Calculated properties

α-cristobalite SiO2(101) with 4.9 Q³ silanols/nm², P atom (in C4H12N2P; bonded to 2 N, and to O of the surface) of the adsorbed product of the step O-H* + P(NMe2)3 → O-P(NMe2)2* + HNMe2, surface coverage 0.61 nm⁻² by r2SCAN ΔSCF on r2SCAN+rVV10 geometries (remark: not checked against measurements; the product may have lower forms) => core-level P 2p3/2 binding-energy shift (relative to P bonded to 3 N in gaseous P(NMe2)3) 1.43 eV, initial-state part of the P 2p3/2 shift (relative to P bonded to 3 N in gaseous P(NMe2)3) 1.96 eV, final-state (screening) part of the P 2p3/2 shift (relative to P bonded to 3 N in gaseous P(NMe2)3) -0.53 eV
monoclinic ZrO2(-111) hydroxylated to 4.5 bridged OH groups/nm², P atom (bonded to 3 O and C) of intact adsorbed BuPO3H2, surface coverage 0.75 nm⁻² by PBEsol ΔSCF on r2SCAN+rVV10 geometries (remark: not checked against measurements; at best metastable, as a reacted form is lower) => core-level P 2p3/2 binding-energy shift (relative to P bonded to 3 O and C in gaseous BuPO3H2) -1.09 eV